G0W0@r²SCAN predicts that Ba3Na2 in I4/mmm, #139 has a G0W0 electron lifetime at 2 eV of 2.4 fs, an electron IMFP at 2 eV (G0W0) of 0.5 nm, an electron IMFP at 5 eV (G0W0) of 0.2 nm, a quasihole lifetime at 2 eV from one-shot GW of 1.1 fs and a hole IMFP at 2 eV (G0W0) of 0.6 nm.

G0W0@r²SCAN gives BiSc2Te in Pbcm, #57 a G0W0 electron lifetime at 2 eV of 2.07 fs, an electron IMFP at 2 eV (G0W0) of 0.4 nm, an electron IMFP at 5 eV (G0W0) of 0.6 nm, a quasihole lifetime at 2 eV from one-shot GW of 8.0 fs and a hole IMFP at 2 eV (G0W0) of 1.7 nm.

G0W0@r²SCAN gives Ni4MgSc3 in R-3m, #166 a G0W0 electron lifetime at 2 eV of 6.7 fs, an electron IMFP at 2 eV (G0W0) of 1.3 nm, an electron IMFP at 5 eV (G0W0) of 0.5 nm, a quasihole lifetime at 2 eV from one-shot GW of 4.9 fs and a hole IMFP at 2 eV (G0W0) of 0.5 nm.

G0W0@r²SCAN predicts that ZrScN in P-6m2, #187 has a G0W0 electron lifetime at 2 eV of 4.6 fs, an electron IMFP at 2 eV (G0W0) of 1.6 nm, an electron IMFP at 5 eV (G0W0) of 0.3 nm, a quasihole lifetime at 2 eV from one-shot GW of 1.9 fs and a hole IMFP at 2 eV (G0W0) of 0.6 nm.

G0W0@r²SCAN predicts that Co2Si3 in Pcca, #54 has a G0W0 electron lifetime at 2 eV of 7.8 fs, an electron IMFP at 2 eV (G0W0) of 3.1 nm, an electron IMFP at 5 eV (G0W0) of 1.55 nm, a quasihole lifetime at 2 eV from one-shot GW of 5.8 fs and a hole IMFP at 2 eV (G0W0) of 0.5 nm.

G0W0@r²SCAN gives In3Cu2 in P-3m1, #164 a G0W0 electron lifetime at 2 eV of 13.8 fs, an electron IMFP at 2 eV (G0W0) of 17.5 nm, an electron IMFP at 5 eV (G0W0) of 4.0 nm, a quasihole lifetime at 2 eV from one-shot GW of 15.3 fs and a hole IMFP at 2 eV (G0W0) of 13.5 nm.

G0W0@r²SCAN predicts that SnAlV4 in Cmmm, #65 has a G0W0 electron lifetime at 2 eV of 5.9 fs, an electron IMFP at 2 eV (G0W0) of 1.38 nm, an electron IMFP at 5 eV (G0W0) of 0.7 nm, a quasihole lifetime at 2 eV from one-shot GW of 3.1 fs and a hole IMFP at 2 eV (G0W0) of 0.8 nm.

G0W0@r²SCAN predicts that GaHf2C in P6_3/mmc, #194 has a G0W0 electron lifetime at 2 eV of 9.1 fs, an electron IMFP at 2 eV (G0W0) of 5.9 nm, an electron IMFP at 5 eV (G0W0) of 1.0 nm, a quasihole lifetime at 2 eV from one-shot GW of 5.5 fs and a hole IMFP at 2 eV (G0W0) of 2.08 nm.

G0W0@r²SCAN predicts that TiHf4N4 in I4/m, #87 has a G0W0 electron lifetime at 2 eV of 5.9 fs, an electron IMFP at 2 eV (G0W0) of 2.5 nm, an electron IMFP at 5 eV (G0W0) of 0.6 nm, a quasihole lifetime at 2 eV from one-shot GW of 4.4 fs and a hole IMFP at 2 eV (G0W0) of 1.5 nm.

G0W0@r²SCAN gives Ba2Na3Si2 in Cmmm, #65 a G0W0 electron lifetime at 2 eV of 3.6 fs, an electron IMFP at 2 eV (G0W0) of 1.3 nm, an electron IMFP at 5 eV (G0W0) of 0.4 nm, a quasihole lifetime at 2 eV from one-shot GW of 3.0 fs and a hole IMFP at 2 eV (G0W0) of 1.0 nm.

G0W0@r²SCAN predicts that HfGe in Pnma has a G0W0 electron lifetime at 2 eV of 12.4 fs, an electron IMFP at 2 eV (G0W0) of 6.3 nm, an electron IMFP at 5 eV (G0W0) of 0.8 nm, a quasihole lifetime at 2 eV from one-shot GW of 12.0 fs and a hole IMFP at 2 eV (G0W0) of 4.3 nm.

G0W0@r²SCAN gives C54 titanium disilicide in Fddd, #70 a G0W0 electron lifetime at 2 eV of 11.0 fs, an electron IMFP at 2 eV (G0W0) of 4.1 nm, an electron IMFP at 5 eV (G0W0) of 1.0 nm, a quasihole lifetime at 2 eV from one-shot GW of 7.7 fs and a hole IMFP at 2 eV (G0W0) of 3.99 nm.

G0W0@r²SCAN gives Rh2SnAs in P-6m2 a G0W0 electron lifetime at 2 eV of 8.0 fs, an electron IMFP at 2 eV (G0W0) of 5.0 nm, an electron IMFP at 5 eV (G0W0) of 1.4 nm, a quasihole lifetime at 2 eV from one-shot GW of 5.4 fs and a hole IMFP at 2 eV (G0W0) of 1.2 nm.

G0W0@r²SCAN gives Y2Zn2Te in P-6m2 a G0W0 electron lifetime at 2 eV of 4.3 fs, an electron IMFP at 2 eV (G0W0) of 1.8 nm, an electron IMFP at 5 eV (G0W0) of 0.5 nm, a quasihole lifetime at 2 eV from one-shot GW of 2.5 fs and a hole IMFP at 2 eV (G0W0) of 1.44 nm.

G0W0@r²SCAN predicts that PTeO5 in Pnma, #62 has a G0W0 electron lifetime at 2 eV of 0.9 fs, an electron IMFP at 2 eV (G0W0) of 0.6 nm, an electron IMFP at 5 eV (G0W0) of 0.6 nm, a quasihole lifetime at 2 eV from one-shot GW of 7.4 fs and a hole IMFP at 2 eV (G0W0) of 0.84 nm.

G0W0@r²SCAN predicts that AlOs5Hf4 in P4/mmm, #123 has a G0W0 electron lifetime at 2 eV of 25.0 fs, an electron IMFP at 2 eV (G0W0) of 9.8 nm, an electron IMFP at 5 eV (G0W0) of 2.09 nm, a quasihole lifetime at 2 eV from one-shot GW of 11.2 fs and a hole IMFP at 2 eV (G0W0) of 3.6 nm.

G0W0@r²SCAN predicts that Cs3Te2Se2 in P-1, #2 has a G0W0 electron lifetime at 2 eV of 3.3 fs, an electron IMFP at 2 eV (G0W0) of 0.8 nm, an electron IMFP at 5 eV (G0W0) of 0.94 nm, a quasihole lifetime at 2 eV from one-shot GW of 1.4 fs and a hole IMFP at 2 eV (G0W0) of 0.3 nm.

G0W0@r²SCAN gives CuRuSc2 in P4/mmm, #123 a G0W0 electron lifetime at 2 eV of 9.2 fs, an electron IMFP at 2 eV (G0W0) of 2.6 nm, an electron IMFP at 5 eV (G0W0) of 0.5 nm, a quasihole lifetime at 2 eV from one-shot GW of 8.1 fs and a hole IMFP at 2 eV (G0W0) of 2.2 nm.

G0W0@r²SCAN predicts that ZnV3 in Cmmm, #65 has a G0W0 electron lifetime at 2 eV of 5.8 fs, an electron IMFP at 2 eV (G0W0) of 1.5 nm, an electron IMFP at 5 eV (G0W0) of 0.7 nm, a quasihole lifetime at 2 eV from one-shot GW of 3.1 fs and a hole IMFP at 2 eV (G0W0) of 0.8 nm.

G0W0@r²SCAN gives InMg2N in P6_3/mmc, #194 a G0W0 electron lifetime at 2 eV of 6.2 fs, an electron IMFP at 2 eV (G0W0) of 8.4 nm, an electron IMFP at 5 eV (G0W0) of 1.77 nm, a quasihole lifetime at 2 eV from one-shot GW of 6.1 fs and a hole IMFP at 2 eV (G0W0) of 2.7 nm.

G0W0@r²SCAN gives Pt2Si (diplatinum silicide) in I4/mmm, #139 a G0W0 electron lifetime at 2 eV of 9.4 fs, an electron IMFP at 2 eV (G0W0) of 11.0 nm, an electron IMFP at 5 eV (G0W0) of 2.3 nm, a quasihole lifetime at 2 eV from one-shot GW of 14.3 fs and a hole IMFP at 2 eV (G0W0) of 9.7 nm.